Computed values

According to r²SCAN ΔSCF on r²SCAN+rVV10 geometries, an Al atom (bonded to O and 2 C, and to O of the surface) of intact adsorbed AlMe2(OiPr) on bare monoclinic-phase HfO₂ (001) substrate (areal coverage of 0.95 per square nanometer) (remark: not checked against measurements; the surface is metastable, as it has a lower form; at best metastable, as a reacted form is lower; a bond of the surface opens) has a core-level Al 2p3/2 binding-energy shift (relative to Al bonded to O and 2 C in gaseous AlMe2(OiPr)) of -0.99 eV, an initial-state part of the Al 2p3/2 shift (relative to Al bonded to O and 2 C in gaseous AlMe2(OiPr)) of 0.29 eV and a final-state (screening) part of the Al 2p3/2 shift (relative to Al bonded to O and 2 C in gaseous AlMe2(OiPr)) of -1.28 eV.
At the HSE06 ΔSCF on r²SCAN+rVV10 geometries level, a surface Al atom (bonded to 3 N and F; 1.8 Å below the adsorbate-free surface's top heavy atom) beside intact adsorbed HF on AlN(0001) with 3/4 ML of F (1 ML = one per top-layer Al atom) (areal coverage of 1.00 per square nanometer) (remark: its lab check passed, but had no case like this; the slab has an unscreened polarization field; partly dissociated, with a bond stretched by over 18%; the slab's own field lowers the top's lines by roughly 0.55 eV against the substrate's; a bond of the surface opens) shows a core-level Al 2p3/2 binding-energy shift (relative to the substrate's own line) of 1.01 eV.
According to HSE06 ΔSCF on r²SCAN+rVV10 geometries, a surface Al atom (bonded to 5 O, and to N of the adsorbate; 1.6 Å below the adsorbate-free surface's top heavy atom) beside intact adsorbed pyridine on hydroxylated α-Al2O3(1-102), with 4.1 terminal OH and 4.1 bridging OH per nm² (coverage 0.82 per nm²) has a core-level Al 2p3/2 binding-energy shift (relative to the substrate's own line) of 0.14 eV.